Calculated properties

formula	symmetry	theory	remark	result
HfS$_{2}$	No. 194	r²SCAN with spin–orbit coupling	The undoped crystal's own electrons and holes change the coefficient by 10 μV/K or more up to 10¹⁸ per cm³ at 900 K, and the second set's often at heavier doping and lower temperature too. Those values hang on the gap, and on giving electrons and holes the same relaxation time. r2SCAN usually makes a gap too narrow. HSE06 gives these bands a gap of 1.82 eV	intrinsic Seebeck coefficient at 900 K -127 uV/K
Ba$_{9}$Ge$_{4}$O	No. 87	HSE06 with spin–orbit coupling	-	undoped thermopower at 300 K with ∇T along a -505 uV/K; undoped thermopower at 600 K with ∇T along a -283 uV/K; undoped thermopower at 900 K with ∇T along a -218 uV/K; thermoelectric power of the undoped crystal parallel to the c axis at 300 K -237 uV/K; thermoelectric power of the undoped crystal parallel to the c axis at 600 K -197 uV/K; thermoelectric power of the undoped crystal parallel to the c axis at 900 K -146 uV/K
Cs$_{2}$Te$_{5}$	No. 63	HSE06 with spin–orbit coupling	-	intrinsic Seebeck coefficient at 600 K -204 uV/K; intrinsic Seebeck coefficient at 900 K -225 uV/K
cubic Rb$_{2}$SnI$_{6}$	-	r²SCAN with spin–orbit coupling	The undoped crystal's own electrons and holes change the coefficient by 10 μV/K or more up to 10¹⁹ per cm³ at 300 K, up to 10²⁰ at 600 K and up to 10²⁰ at 900 K, and the second set's often at heavier doping and lower temperature too. Those values, of which some even have their sign reversed, hang on the gap, and on giving electrons and holes the same relaxation time. r2SCAN usually makes a gap too narrow. HSE06 gives these bands a gap of 0.56 eV	intrinsic Seebeck coefficient at 300 K -132 uV/K; intrinsic Seebeck coefficient at 600 K -83 uV/K; intrinsic Seebeck coefficient at 900 K -73 uV/K
BaAsSe2	C2	r²SCAN with spin–orbit coupling	-	thermoelectric power of the undoped crystal along its lowest-resistivity direction at 900 K -374 uV/K; intrinsic thermopower along the second most conductive direction at 900 K -688 uV/K; S (undoped, third-best conducting axis, 900 K) -142 uV/K
Cu3PSe4	Pmn21	r²SCAN with spin–orbit coupling	The undoped crystal's own electrons and holes change the coefficient by 10 μV/K or more up to 10¹⁹ per cm³ at 600 K and up to 10²⁰ at 900 K, and the second set's often at heavier doping and lower temperature too. Those values, of which some even have their sign reversed, hang on the gap, and on giving electrons and holes the same relaxation time. r2SCAN usually makes a gap too narrow. HSE06 gives these bands a gap of 1.02 eV	intrinsic Seebeck coefficient at 300 K -370 uV/K; intrinsic Seebeck coefficient at 600 K -183 uV/K; intrinsic Seebeck coefficient at 900 K -107 uV/K
PbUO$_{4}$	No. 57	r²SCAN with spin–orbit coupling	-	intrinsic Seebeck coefficient at 900 K 770 uV/K
RhSi	Pnma	r²SCAN with spin–orbit coupling	The undoped crystal's own electrons and holes change the coefficient by 10 μV/K or more up to 10²¹ per cm³ at 300 K, up to 10²¹ at 600 K and up to 10²¹ at 900 K, and the second set's often at heavier doping and lower temperature too. Those values, of which some even have their sign reversed, hang on the overlap, and on giving electrons and holes the same relaxation time. HSE06 gives these bands no gap	intrinsic Seebeck coefficient at 300 K -16 uV/K; intrinsic Seebeck coefficient at 600 K -20 uV/K; intrinsic Seebeck coefficient at 900 K -20 uV/K